Calculated properties

With r2SCAN meta-GGA, we obtain for Cu5LaSi (P3, #143) (no spin) a formation energy from the elements of -0.17 eV per atom.

Calculations on Sc2LiO3 (Immm, #71) with r2SCAN meta-GGA yield a formation energy from the elements of -3.20 eV per atom.

Calculations on Bi4Te5 (P-3m1, #164) with HSE06+D3 yield a V/N of 32.5 Å³ per atom.

With r2SCAN meta-GGA, we obtain for Mn5Mo3Zr2Hf2 (R-3m, #166) a density ρ of 8.99 g/cc, an energy relative to competing phases of 32 meV/atom, an energy of cohesion of 4.90 eV per atom and a DOS at E_F of 0.67 per eV per atom.

With r2SCAN meta-GGA, we obtain for the (100) surface plane of bilayer Ruddlesden–Popper Ni2La3O7 (Cmcm, #63) a valence band maximum below the vacuum level of 3.13 eV.

Calculations on HfCaO (P3m1, #156) (no spin) with r2SCAN meta-GGA yield a V/N of 16.8 Å³ per atom.

With r²SCAN+rVV10, we obtain for TaGa2Se5 (P-1, #2) a density ρ of 6.15 g/cc, an energy relative to competing phases of 90 meV/atom and an energy of cohesion of 4.19 eV per atom.

Calculations on the (110) surface plane of InPd4Ni2 (Cmmm, #65) with GGA-PBEsol yield a work function φ of 4.81 eV.